Computed values

r2SCAN+rVV10 gives the (100) surface of C20H26O16Zn2 in P-1 (ending in Zn over O) a surface energy of 0.3 J/m2.